- ZrSnTe4 [P2/m, no. 10]: PBE+D3(BJ) cell length a 6.366 angstrom, cell parameter along the b axis 3.913 angstrom, c 7.349 angstrom
- Ge2SbAlSe5 [P3m1, no. 156]: rev-vdW-DF2 cell length a 3.910 angstrom, c 15.89 angstrom, theoretical density 5.439 g/cm³, average nearest-neighbor distance 2.712 angstrom, mean layer spacing 15.89 angstrom
- rock-salt strontium oxide: DFT-PBE cell length a 5.205 angstrom, theoretical density 4.880 g/cm³, average nearest-neighbor distance 2.603 angstrom, minimum atomic pair distance r_min 2.603 angstrom [measured: a = 5.16 Å (cubic), density 5.1 g/cm³ (rock-salt)]
- 4H-silicon carbide [P6_3mc, no. 186]: DFT-PBE cell length a 3.093 angstrom, c 10.12 angstrom [measured: a = 3.08 Å (4H, may contain about 1 at% Al, X-ray diffraction)]
- KNiPS4 [P4_2/mnm, no. 136]: DFT (r2SCAN) cell length a 8.280 angstrom, c 10.83 angstrom
- molybdenum trioxide [Pnna, no. 52]: DFT-PBEsol cell length a 5.570 angstrom, cell parameter along the b axis 7.223 angstrom, c 5.463 angstrom
- chalcopyrite LiInS2 [I-42d]: DFT (r2SCAN) cell length a 5.699 angstrom, c 11.22 angstrom
- SiGe [Pm], Bi substituting for Si (site 3 of 6), 1 in 12: DFT-PBE cell length a 6.983 angstrom, cell parameter along the b axis 4.032 angstrom, c 9.809 angstrom, average distance from the impurity site to the 4 nearest atoms 2.684 angstrom, relative change in volume per atom 4.209 %
- YAg4In [F-43m]: DFT (LDA) cell length a 7.650 angstrom, theoretical density 9.425 g/cm³, average nearest-neighbor distance 2.859 angstrom, avg. distance from Ag to its 6 NNs 2.705 angstrom
- 2H-tungsten diselenide, Br substituting for Se, 1 in 16: PBE+D3(BJ) cell length a 3.273 angstrom, c 12.81 angstrom, average distance from the impurity site to the 3 nearest atoms 2.625 angstrom, relative change in volume per atom -0.264 %
- Cs2PbSnBr6 [P4/mmm]: DFT-PBEsol cell length a 8.224 angstrom, c 5.835 angstrom, theoretical density 4.507 g/cm³, average nearest-neighbor distance 3.136 angstrom, avg. distance from Br to its 2 NNs 2.911 angstrom
- LaTeCl [P4/nmm, no. 129], Ba substituting for La, 25% Ba: DFT (r2SCAN) cell length a 4.614 angstrom, c 8.413 angstrom, average distance from the impurity site to the 9 nearest atoms 3.307 angstrom, relative change in volume per atom 3.744 %